Calculated properties

Ti₂CSb [P6₃/mmc] was studied in hybrid DFT (HSE06) (remark: without LO-TO splitting), where its highest Γ-point phonon frequency equals 608 cm-1.